## Hg5Se3Te2 (space group R3m)
Stillinger-Weber (force field) results
average volume per atom: 30.3 Å^3/atom

## Y2IrSi (space group Amm2), +2% uniaxial strain along [001], other dimensions held
PET-OMat-S (machine-learned potential) results
strain energy: 3.317 meV per atom
longitudinal stress in uniaxial tension (+) or compression (−): 2.362 GPa

## Te2O2I7Br (space group P1)
BEEF-vdW results
hole conductivity effective mass (directional harmonic mean): 1.614 mₑ

## LaIrCuZn (space group R3m)
HSE06 results
calculated bandgap: 0.00 eV

## Au3Ag2In (space group P-6m2)
PBEsol results
ΔH_f: 0.01 eV/atom

## HfFe5S6 (space group P-31m)
PET-OMat-S (machine-learned potential) results
remark: not the ground state
ΔH_f: -0.46 eV/atom

## YZn2AlGa (space group F222)
HSE12 results
calculated bandgap: 0.00 eV

## YHfIr2 (space group P4/mmm)
PBEsol results
bulk resistivity at room temperature: 21.7 μΩ·cm

## InHCl (space group I4/mmm), at 6 GPa
evGW@r2SCAN results
calculated direct band gap: 4.081 eV

## Cd2Be4SOTe4 (space group C2)
LDA results
effective mass of electrons: 0.17 mₑ

## Li2BF5 (space group I41/amd)
r2SCAN results
average volume per atom: 9.9 Å^3/atom

## VTa3CN3 (space group P3m1)
PBEsol results
minimum optical phonon frequency ω_min at the Γ point (imaginary modes negative): 99.08 cm⁻¹
ab-plane electron-phonon resistivity at 300 K: 18.75 μΩ·cm
phonon-limited electrical resistivity ρ_c at 300 K: 154.1 μΩ·cm
electron-phonon coupling constant λ: 0.270
300 K electron mean free path: 6.095 nm